First-principles data

Calculations on a substitutional Al impurity at the Zn site ($\mathrm{Al_{Zn}}$) (site 1 of 2) in Pt$_{3}$Zn$_{3}$Sn$_{2}$ [Pmm2, #25] (16.7% Al-doped) with PBEsol yield a D(E) averaged from about 0.4 eV below to about 0.4 eV above E$_{F}$ of 0.284 states/eV per atom.
With PBE, we obtain for the (010) surface of ordered Hf$_{0.5}$Zr$_{0.5}$O$_{2}$ [Pc, #7] (film thickness 10.6 Å) a ⟨d$_{NN}$⟩ of 2.021 angstrom, a vertical distance between the film's topmost and bottommost nuclei of 10.27 angstrom and a minimum interatomic distance of 1.978 angstrom.
With PBE, we obtain for the (100) surface of ordered Sn$_{0.25}$Si$_{0.25}$Ge$_{0.5}$ [C2/m, #12] (d$_{slab}$ = 6.8 Å, hydrogen termination) an ionization potential of 4.42 eV.
Calculations on HfZrCN [P3m1, #156] with PBEsol yield a D(E) averaged from about 0.4 eV below to about 0.4 eV above E$_{F}$ of 0.315 states/eV per atom.